Computed values

At the r2SCAN level, an O atom (bonded to 1 In and 2 Ga; 3.75 Å from the defect) at interstitial H (charge -1; as a hydroxyl; nearest metals Zn at 2.5 Å, In at 2.7 Å, Ga at 2.9 Å, In at 3.0 Å and In at 3.0 Å) in a-InGaZnO4 (cooling rate 270 K/ps) (remark: such values missed their lab check; a learned potential made the glass; it may ionize in a larger cell; metals trap two of the electrons, and in HSE06 such forms are almost never as stable as charge +1) shows a ¹⁷O quadrupolar coupling constant C_Q of 4.69 MHz and an asymmetry parameter of the nuclear quadrupole interaction of 0.74.